First-principles data

At the r2SCAN level, orthorhombic HfCrSi [No. 62] shows a mean atomic volume of 15 A^3/atom.